Computed values

[DD-PBE0 on HSE06 geometries] 4H-silicon carbide, rhenium on the silicon site, 4H polytype, charge +2, spin 1/2, on the quasi-cubic site of Si, about C1 symmetry: total net spin on carbon atoms = 0.15 electrons, total net spin on rhenium atoms = 0.67 electrons, total net spin on silicon atoms = 0.18 electrons
[PBEsol on HSE06 geometries] C (carbon) in Fd-3m, substitutional yttrium, charge 0, spin 1/2, about Cs symmetry: total net spin on carbon atoms = 0.87 electrons, total net spin on yttrium atoms = 0.13 electrons